Calculated properties

r2SCAN meta-GGA predicts that wurtzite Al$_{0.75}$Sc$_{0.25}$N:Zr with 6.25% cation-site substitution and 2.08% of cation sites vacant for charge compensation (stress-free, one quasi-random Al32Sc12Zr3N48 cell, single domain) (remark: not checked against measurements) has a piezoelectric tensor element e33 of 2.65 C m⁻², a piezoelectric tensor element e31 of -0.64 C m⁻², a piezoelectric tensor element e15 of -0.20 C m⁻² and an e31,f of -2.13 C m⁻².
HSE06 ΔSCF on r2SCAN+rVV10 geometries gives an N atom (in C6H18HfN3; bonded to 2 C and Hf; one of 3 alike) of the adsorbed product of the step Si-H* + Hf(NMe2)4 → Si-Hf(NMe2)3* + HNMe2 on Si$_{0.5}$Ge$_{0.5}$(100)-2×1 with 1 ML of H (one on every dimer atom) (coverage 0.82 per nm²) (remark: not checked against measurements; one random arrangement of the alloy; the product may have lower forms) a N 1s binding energy shift relative to N bonded to 2 C and one Hf in gas-phase TDMAH of -0.14 eV.
harmonic transition-state theory on optB88-vdW//rev-vdW-DF2 gives the reaction AlH(CH3)2* + RhCl(PF3)2* → AlH(CH3)2Cl* + Rh(PF3)2* on Al/Rh-terminated RhAl(110) (remark: the same calculation in rev-vdW-DF2 missed its lab check on barriers; a bond is so stretched that an adsorbate may be little more than its pieces; the barrier may be far too high, as the path may not begin at the reactant's lowest pose; only an estimate, as no saddle converged) a log10 of the forward rate constant in site⁻¹ s⁻¹ at 200 °C and unit coverages of -4.9, a log10 of the forward rate constant in site⁻¹ s⁻¹ at 300 °C and unit coverages of -2.1, a log10 of the forward rate constant in site⁻¹ s⁻¹ at 400 °C and unit coverages of -0.1 and a common logarithm of the rate constant of the back reaction in s⁻¹ per site, at 300 °C and unit coverages of -8.4.
HISS gives a vacancy on the arsenic sublattice ($\mathrm{V_{As}}$) in zinc-blende gallium arsenide (F$\bar{4}$3m) (net spin 0 μB at charge +1 and 1 μB at charge 0) (remark: one charge is never the lowest (negative U)) a ΔQ (+1/0) of 5.04 amu^½ Å and a peak atomic displacement for the +1/0 charge-state pair of 0.54 Å.